Compound; System; Method; Remark; Ru 3d5/2 BE shift from the substrate signal [eV]; Initial-state contribution to the Ru 3d5/2 core-level shift relative to the substrate peak [eV]; Final-state (screening) contribution to the Ru 3d5/2 binding energy shift from the substrate line [eV]
bare RuAl(110); "surface Ru atom (bonded to 6 Al and 4 Ru, and to 2 Cl of the adsorbate; 0.2 Å above the adsorbate-free surface's top heavy atom) beside reacted SiCl4 (split into Cl2Si (on Ru) and 2 × Cl (on Al and Ru)), coverage 1.00 per nm²"; r²SCAN ΔSCF on r²SCAN+rVV10 geometries; "its lab check passed, but had no case like this; other products may be lower"; 0.20; 0.39; -0.19